[r2SCAN+U+V (U and V by linear response)] MnSbTe2I (#156), element: Mn: largest moment of an atom by r2SCAN+U+V = 4.68 μB